DFT results

Calculations on Mn_Ga in IGZO (P2/m, no. 10) (Ga and Zn ordered in rows, charge +2, spin 1, about Cs symmetry, nucleus: In with 6 O at 2.15 to 2.34 Å, 3.61 Å from the atom with the most spin) with PBEsol on HSE06 geometries yield a quadrupole coupling eQVzz/h of ¹¹⁵In of 223 MHz and a net spin on the atom (in its Voronoi cell) of 0.004 electrons.
With B2GP-PLYP-D3(BJ)//ωB97X-D3(BJ), we obtain for the gas-phase dissociative ionization e⁻ + SnHMe3 → SnHMe2 + CH3⁺ + 2 e⁻ (remark: not checked against measurements) a thermochemical threshold energy at 0 K of 12.68 eV.
With RPBE, we obtain for Fe at the Cu/β-Si3N4 coincidence phase boundary, (111) plane of Cu against (0001) plane of β-Si3N4 (solute coverage 1 atom per 0.50 nm², 9:1 coincidence cell, 0° rotation, Si3N4 strained -0.3% and -0.3%) (remark: not checked against measurements; an idealized interface, with no sites tried inside the Si3N4) a segregation energy from a substitutional site in bulk Cu (negative if bound) (most stable site) of -0.46 eV.
With r2SCAN, we obtain for C_i in α-quartz silica (charge 0, C1 symmetry, local vibrational mode: the highest of 2, mainly a stretch of O-C) (remark: its lab check passed, but had no case like this) a harmonic wavenumber of 1652 cm-1, a harmonic wavenumber (¹³C in place of ¹²C at the defect's C) of 1616 cm-1 and a harmonic wavenumber (¹⁸O in place of ¹⁶O at an O 1.23 Å from the defect's C) of 1612 cm-1.
Calculations on nickel monoaluminide (Pm-3m, no. 221) (pure shear stress on the (123) plane in the [11-1] direction) with RPBE yield a true shear stress (at 1.4% shear strain) of 0.64 GPa, a true shear stress (at 3.5% shear strain) of 1.67 GPa, a true shear stress (at 7% shear strain) of 3.48 GPa, a true shear stress (at 10.5% shear strain) of 5.26 GPa, a true shear stress (at 14% shear strain) of 6.80 GPa and a true shear stress (at 17.5% shear strain) of 8.08 GPa.
With ωB97M-V//ωB97X-D3(BJ), we obtain for the gas-phase dissociative electron attachment e⁻ + TaCl2(OMe) → TaCl(OMe)⁻ + Cl (remark: not checked against measurements; spin-contaminated; a ground state's spin is unsure) a thermochemical threshold energy at 0 K of 3.86 eV.
With RPBE on r²SCAN geometries, we obtain for Ag at an W site in a-W2N (site average) (remark: not checked against measurements; a learned potential made the glass; some hops end in hardly any well; only 2 sites gave a value; sites were chosen for an easy hop of the host's atom) a barrier to hop into a neighbouring W vacancy of 0.46 eV and an activation energy of the vacancy hop relative to W's own (barrier difference less binding) of -0.90 eV.
With rev-vdW-DF2//r²SCAN+rVV10, we obtain for the reaction Ru(dmbd)(CO)3 → RuC9H10O3(NH2)* (in which the surface's Si-N bond parts, with what it took from the surface in brackets; Ru(dmbd)(CO)3 = tricarbonyl(2,3-dimethylbutadiene)ruthenium) at a full inhibitor layer of acetylacetone (enol) (bound by Hacac + NH2* → C5H7O2* + NH3; 3.4 per nm²), less one molecule per cell, on non-crystalline Si3N4 with 4.3 surface NH2 and 4.3 surface NH per square nanometer (surface cell area 1.16 nm²) (remark: not checked against measurements; its edge-sharing tetrahedra may be unusually reactive; one patch of a glass that a learned potential made; the slab has a lower form) a transition-state energy (relative to the separated reactants) of 1.06 eV, an activation barrier (from the adsorbed state) of 1.77 eV, a shift of the transition-state energy by the inhibitor (inhibited less uninhibited surface, each at its best site) of 0.06 eV and a reaction energy (from the separated reactants to the adsorbed products) of 0.67 eV.